r²SCAN on r²SCAN+rVV10 geometries gives intact adsorbed HCOOH on monoclinic HfO2(-111) hydroxylated to 2.3 bridged and 2.3 terminal OH groups/nm² (0.76 nm⁻² coverage) (remark: at best metastable, as a reacted form is lower) a shift of the vacuum level by the adsorbate (relative to the adsorbate-free surface) of -0.25 eV.
r²SCAN+rVV10//rev-vdW-DF2 predicts that the transfer of one hydrogen atom from adsorbed Mo(NH2) to the Mo/N-terminated β-Mo2N(001) surface to leave adsorbed Mo(NH) (remark: this method puts whole depositions too far uphill; the program warned about an electronic state) has a reaction energy (each species adsorbed separately) of 0.25 eV.
ωB97M-V//r²SCAN+rVV10 gives the reaction O-H* + RuO4 → O-RuO3(OH)* on SiOCH, modeled as methylated amorphous SiO2 with 2.8 Si-CH3 and 1.4 OH per nm² (supercell area of 1.45 nm²) (remark: r2SCAN+rVV10 missed its lab check on barriers; a lower, reacted state exists; one patch of a glass that a learned potential made; the slab may have a lower form) an activation barrier (from the adsorbed state) of 1.58 eV.
r²SCAN+rVV10 on rescaled rev-vdW-DF2 geometries gives C out-diffusion at the Ru(10-10) surface (C coverage 1.4 nm⁻², lowest-energy subsurface site (depth ≤ 2.15 Å) → lowest-energy adsorption site) (remark: a lower route may have been missed) an overall barrier (without zero-point energy) of 0.17 eV.
PBEsol ΔSCF on r²SCAN+rVV10 geometries gives a surface Ru atom (bonded to 6 Al and 4 Ru, and to Si and I of the adsorbate; 0.3 Å above the adsorbate-free surface's top heavy atom) beside reacted SiI4 (split into ISi (on Ru) and 3 × I (on Ru)) on RuAl(110) (clean surface) (1.00 nm⁻² coverage) (remark: its lab check passed, but had no case like this; its calibration, in a metal, may not carry over; other products may be lower) a core-level Ru 3d5/2 binding energy (from the Fermi level, calibrated to one measured line) of 279.07 eV.
HSE06 on r²SCAN geometries predicts that an O atom (neighbours Ga at 1.82 Å (which has 3 O), Zn at 1.89 Å (4 O), Zn at 1.94 Å (4 O); 2.87 Å from the defect) at interstitial H (charge -1; as H on metal; nearest metals Ga at 1.6 Å, Zn at 3.1 Å, Zn at 3.2 Å, Ga at 3.2 Å and Zn at 3.3 Å) in amorphous InGaZnO4 of low density (5.24 g/cm³) (remark: such values missed their lab check; a learned potential made the glass; usually not the lowest form at this charge) has a quadrupole coupling C_Q of ¹⁷O of 4.52 MHz and a field-gradient asymmetry η of 0.27.
PBEsol gives Ti substituting for Al at the Σ3 (112)[1-10] symmetric tilt grain boundary in L12 Al3Sc (one solute atom per 1.64 nm²) (remark: not checked against measurements; the cut leaves faces that lie above the crystal's plain ones) a Rice-Wang change in the work of separation per solute atom (negative if embrittling) (solute left where the cleavage finds it) of 1.13 eV.
ωB97M-V/SMD//B3LYP-D4 gives the aqueous cleavage of the B-O bond of [B(OH)3-OH]⁻ by H2O2 (keeping its O-O bond) (1 M etchant, +3 explicit H2O, dissociative route) (remark: this method missed its lab check) a gas-phase electronic part of the Gibbs energy barrier at 25 °C of -147.7 kJ/mol, a continuum solvation part of the Gibbs energy barrier at 25 °C of 139.9 kJ/mol, a zero-point part of the Gibbs energy barrier at 25 °C of 5.6 kJ/mol, a thermal enthalpy part of the Gibbs energy barrier at 25 °C of -2.0 kJ/mol and an entropic (-TΔS) part of the Gibbs energy barrier at 25 °C of 52.7 kJ/mol.
ωB97X-D3(BJ) gives gaseous TeBr⁻ (singlet, anion of: tellurium monobromide) a Te-Br distance of 2.559 Å.
HSE06-D3(BJ)//r²SCAN+rVV10 gives the reaction N-H* + RuCp2 → N-Ru(C5H5)* + CpH (RuCp2 = bis(cyclopentadienyl)ruthenium) at a full inhibitor layer of acetic acid (bound by AcOH + NH2* → C2H3O2* + NH3; 4.3 per nm²), less one molecule per cell, on amorphous Si3N4 with 4.3 NH2 and 4.3 NH per nm² (1.16 nm² cell) (remark: not checked against measurements; its edge-sharing tetrahedra may be unusually reactive; one patch of a glass that a learned potential made; the slab has a lower form) a transition-state energy (relative to the separated reactants) of 2.78 eV, an activation barrier (from the adsorbed state) of 3.64 eV, a shift of the transition-state energy by the inhibitor (inhibited less uninhibited surface, each at its best site) of 0.93 eV, a reaction energy (from the separated reactants to the adsorbed products) of 2.02 eV and a reaction energy (from the separated reactants to the separated products) of 2.46 eV.
r²SCAN+rVV10 with PBEsol's Born charges and ε∞ predicts that PbTiO3 in its perovskite form ((001) film at 0% biaxial strain, space group Amm2, pseudocubic axes a ≤ b, single domain at 0 K and fixed strain) (remark: this method missed its lab check; functionals disagree over twofold along one direction; the cell is polar, so this may be a frozen ferroelectric's response) has a lowest principal static permittivity of 34.7, a middle principal static permittivity of 398 and a highest principal static permittivity of 570.
DLPNO-CCSD(T)/CBS//B3LYP-D4 plus ωB97M-V/SMD solvation gives the aqueous cleavage of the Si-Si bond of SiH2(OH)-SiH3 (a cluster model of silicon) by F⁻ (3 further explicit waters, etchant at 1 mol/L, associative path) (remark: this method missed its lab check; in ωB97M-V/SMD it lies below a neighboring minimum, so is no barrier from that side) a Gibbs energy of the third transition state relative to the separated reactants (H transfer, 25 °C) of 47.4 kJ/mol.
LDA predicts that Y-substituted wurtzite GaN (16.7% cation-site substitution) ((0001) layer biaxially strained by +1%, one quasi-random Ga40Y8N48 structure, one polar domain) (remark: the same calculation in r2SCAN+rVV10 missed its lab check) has a piezoelectric constant d33,f of a clamped film (along its normal) of 6.17 pm/V.
transition-state theory on optB88-vdW//r²SCAN+rVV10 (no better than guessing on published processes) predicts that the initial uptake of tetrakis(dimethylamido)hafnium after the inhibitor butanethiol (100 Pa; a full layer wherever it stays) on bare (001)-oriented C54 TiSi2 compared to amorphous HfO2 having 6.7 OH sites per square nanometer (gas-phase precursor at a pressure of 10 Pa) (remark: r2SCAN+rVV10 missed its lab check on sticking probabilities; first steps on ideal surfaces, not a film's selectivity; one patch of a glass that a learned potential made; the limits are for a further step that takes 1 s or no time; the slab has a lower form; this approach missed its lab check on selectivity; uptake on HfO2 may be too low; uptake on TiSi2(001) is rough) has a lower limit of log10 of the uptake rate on TiSi2(001) over that on HfO2 (150 °C) of -41.8, a lower limit of log10 of the uptake rate on TiSi2(001) over that on HfO2 (250 °C) of -35.9, a lower limit of log10 of the uptake rate on TiSi2(001) over that on HfO2 (350 °C) of -31.9, a upper limit of log10 of the uptake rate on TiSi2(001) over that on HfO2 (150 °C) of -38.5, a upper limit of log10 of the uptake rate on TiSi2(001) over that on HfO2 (250 °C) of -31.1 and a upper limit of log10 of the uptake rate on TiSi2(001) over that on HfO2 (350 °C) of -26.0.
r²SCAN+rVV10 predicts that the reaction Ru(cymene)(chd) → Ru(cymene)* + chd (with one of the surface's OH pulled off it and onto the Ru in the product's settled form; Ru(cymene)(chd) = (1,3-cyclohexadiene)(p-cymene)ruthenium) on Cu2O(100) with 5.6 bridging OH per nm² (a model of copper's native oxide) (1.43 nm² cell) (remark: not checked against measurements) has a reaction energy (from the separated reactants to the adsorbed products) of 0.06 eV, a reaction energy (from the separated reactants to the separated products) of 0.85 eV, a reaction energy (from the separated reactants to the separated products, with the surface annealed) of 0.64 eV and a desorption energy of the gaseous product of 0.79 eV.
HSE06 (partly with r²SCAN force constants) + T-matrix and Boltzmann transport predicts that the Pt(Al) defect in w-aluminium nitride (neutral defect with 3 unpaired electrons, concentration 1 × 10²⁰ cm⁻³, directionally averaged) (remark: the same calculation in r2SCAN missed its lab check; leaves out scattering by the defect's spin or reorientation) has a lattice thermal conductivity at 200 K of 149 W/(m K), a lattice thermal conductivity at 400 K of 101 W/(m K) and a lattice thermal conductivity at 600 K of 74.6 W/(m K).
r²SCAN+rVV10//rev-vdW-DF2 predicts that gaseous CuC9H19N2O in the saturated vapor over solid Cu2(C9H19N2O)2 (C9H19N2O has SMILES CCOC(=NC(C)C)[N-]C(C)C) (2 formula units per primitive cell of the P21/c molecular crystal) (remark: the same calculation in rev-vdW-DF2 missed its lab check on differences between like compounds; melting and decomposition are ignored; a very soft mode may overstate the entropy and pressure) has a mole fraction (at the temperature where the vapor pressure is 1 Torr) of 1.1e-22.
r2SCAN gives an In atom (bonded to 5 O; 3.66 Å from the defect) at an O vacancy holding one H (charge +1; as H on metal; the missing O was bonded to 1 In, 2 Ga and 1 Zn; nearest metals Ga at 1.8 Å, In at 2.0 Å, Ga at 2.5 Å, Zn at 2.6 Å and Ga at 3.7 Å) in a-InGaZnO (In:Ga:Zn = 1:2:1) (remark: not checked against measurements; a learned potential made the glass; without the cell's charged background, about 0.2 eV higher per unit of positive charge; with the core hole its sign may differ) an initial-state In 1s binding-energy shift (relative to its element's mean in the defect-free film) of 0.07 eV and an initial-state In 1s binding-energy shift (relative to the same atom without the defect) of 0.05 eV.
scalar-relativistic r²SCAN gives an isolated neutral Ti–Rb atom pair (lowest electronic state identified) a highest occupied orbital energy (0.6 Å apart) of -3.40 eV, a highest occupied orbital energy (0.7 Å apart) of -4.07 eV, a highest occupied orbital energy (0.8 Å apart) of -4.08 eV, a highest occupied orbital energy (0.9 Å apart) of -4.59 eV, a highest occupied orbital energy (1 Å apart) of -4.21 eV and a highest occupied orbital energy (1.1 Å apart) of -4.39 eV.
ωB97M-V/C-PCM//B3LYP-D4 predicts that aqueous Si-O scission with OH⁻ as the etching species (Si(OSiH3)(OH)F-OSiH3 cluster for SiO2) (3 additional explicit water molecules, 1 M etchant, associative mechanism) (remark: this method missed its lab check; the change with temperature is unreliable) has a log10 of the Eyring rate per bond in s⁻¹ (80 °C, 1 mol/L of etchant) of 4.6.
r²SCAN on r²SCAN+rVV10 geometries predicts that a surface Mo atom (bonded to O and 10 Mo, and to N of the adsorbate; 1.1 Å below the adsorbate-free surface's top heavy atom) beside the adsorbed product of the step NH3 → NH2* + H* (NH3 dissociates at a bond to H) on Mo(110) with one threefold-site O atom per two top-layer Mo atoms (2×1 periodicity) (0.89 nm⁻² coverage) (remark: the product may have lower forms) has a Bader charge of Mo (ground state) of 0.60 e and a Bader charge of Mo (with the core hole, counting its charge) of 0.14 e.
r2SCAN gives an O atom (bonded to 2 In and 2 Zn; to 3 In and 2 Zn without the defect; 3.06 Å from the defect) at an O vacancy (charge 0; the missing O was bonded to 2 In, 1 Ga and 1 Zn; nearest metals Ga at 1.7 Å, Zn at 1.7 Å, In at 2.5 Å, In at 3.0 Å and Ga at 3.5 Å) in a-InGaZnO (In:Ga:Zn = 5:1:3) (remark: such values missed their lab check; a learned potential made the glass) a quadrupole coupling C_Q of ¹⁷O of 2.50 MHz and a field-gradient asymmetry η of 0.70.
PBEsol gives interstitial H at the Σ3 (111)[1-10] symmetric tilt grain boundary in fluorite NiSi2 (areal solute density 1/0.88 nm⁻²) (remark: not checked against measurements) a Rice-Wang change in the work of separation per solute atom (negative if embrittling) (solute at its most stable site on either fracture surface) of -0.29 eV.
transition-state theory on rev-vdW-DF2//r²SCAN+rVV10 (no better than guessing on published processes) predicts that the initial uptake of tris(dimethylamino)silane after the inhibitor (dimethylamino)trimethylsilane (100 Pa; a full layer wherever it stays) on bare Cu(111) versus amorphous SiO2 with 4.1 OH per nm² (precursor at 10 Pa) (remark: this method missed its lab check on sticking probabilities; first steps on ideal surfaces, not a film's selectivity; one patch of a glass that a learned potential made; the slab has a lower form; this approach missed its lab check on selectivity; uptake on Cu(111) may be too high; uptake on SiO2 is rough) has a log10 of the uptake rate on Cu(111) over that on SiO2 (150 °C) of 29.2 and a log10 of the uptake rate on Cu(111) over that on SiO2 (250 °C) of 24.1.